{"compound": "β-Si3N4(0001) (OH: 6.0 nm⁻², NH: 6.0 nm⁻²)", "system": "etch step (*N)2(*NH)Si(OH) + HF(g) + HF(g) → (*N)2SiF(OH)···*NH2 + HF(g) (HF adding across the Si-N back bond (to *NH), with a second HF as the proton's relay), 1.50 nm² cell", "method": "HSE06-D3(BJ)//r2SCAN+rVV10 with a ωB97M-V cluster correction", "remark": "not checked against measurements; the surface is metastable, as it has a lower form", "combined adsorption energy E_ads of both molecules in the pre-reaction complex (negative if favourable) [eV]": -1.08, "ΔE_rxn with reactants and products at infinite separation [eV]": 0.46, "energy of the adsorbed products relative to the separated reactants [eV]": -0.12, "energy required to desorb the volatile reaction product [eV]": 0.58}
{"compound": "α-cristobalite SiO2(101) surface with 4.9 single silanols/nm²", "system": "etch step (*NH)(*O)2SiF + HF(g) + HF(g) → (*NH)(*O)SiF2 + *OH + HF(g) (HF breaking the Si-O back bond, with a second HF as the proton's relay; NH in place of one of the site's O neighbours), 1.63 nm² cell", "method": "HSE06-D3(BJ)//r2SCAN+rVV10", "remark": "not checked against measurements", "combined adsorption energy E_ads of both molecules in the pre-reaction complex (negative if favourable) [eV]": -1.20, "ΔE_rxn with reactants and products at infinite separation [eV]": 0.23, "rxn energy (sep. reactants → sep. products, best site found) [eV]": -0.28, "energy of the adsorbed products relative to the separated reactants [eV]": -0.24}
{"compound": "Si(100)-(2×1), with one H on each dimer atom", "system": "etch step (*Si)2(*SiH)Si(OH) + H2O(g) + NH3(g) → (*Si)2Si(OH)2 + *SiH2 + NH3(g) (H2O breaking the Si-Si dimer bond, with NH3 as the proton's relay), 1.18 nm² cell", "method": "ωB97M-V//r2SCAN+rVV10 with a CCSD(T) cluster correction", "remark": "not checked against measurements", "combined adsorption energy of the two reactant molecules before reaction (negative = exothermic) [eV]": -0.84, "ΔE (separated reactants → separated products) [eV]": -1.16, "reaction energy before product desorption, relative to the separated reactants [eV]": -1.69, "desorption energy of the gaseous reaction product [eV]": 0.54}
{"compound": "Ge(110):H (1 H per top Ge)", "system": "etch step (*Ge)(*GeH)2GeH + H2O(g) + H2O(g) → (*Ge)(*GeH)GeH(OH) + *GeH2 + H2O(g) (H2O breaking the Ge-Ge chain bond, with a second H2O as the proton's relay), 1.36 nm² cell", "method": "HSE06-D3(BJ)//r2SCAN+rVV10", "remark": "not checked against measurements", "combined adsorption energy E_ads of both molecules in the pre-reaction complex (negative if favourable) [eV]": -0.49, "ΔE_rxn with reactants and products at infinite separation [eV]": 1.05, "energy of the adsorbed products relative to the separated reactants [eV]": 0.75, "energy required to desorb the volatile reaction product [eV]": 0.31}